Simulation summary

[SOGGA] CdNa2S2 in P3m1: electron band mass = 0.15 m_e
[PBEsol] Lu2TaNbSe8 in P2 (remark: doubtful: the gap is so narrow that the bands may be inverted): electron band mass = 1.25 m_e
[LDA] ordered Cs0.5Na0.5ZnP in P-3m1: electron band mass = 0.41 m_e
[vdW-DF3-opt2] ordered In0.75Al0.25P0.625As0.375 in Cm: electron band mass = 0.05 m_e
[vdW-DF-C09] Mg3Se2Te in I-4m2: electron band mass = 0.19 m_e
[PBEsol] ordered Rb0.5K0.5NaSe in P4mm: electron band mass = 0.24 m_e
[r2SCAN] GaKCsCl5 in Imm2: electron band mass = 0.66 m_e
[LDA] KNa4F5 in R-3m: electron band mass = 0.54 m_e